crystal  symmetry  system  functional  remark  average DOS within approximately ±0.2 eV of the Fermi level [states/eV per atom]
UNi4Al  F-43m  +3% biaxial strain in the (001) plane  r2SCAN meta-GGA  doubtful: the average over energy may be far from the value at the Fermi level itself, and can even change the other way  1.241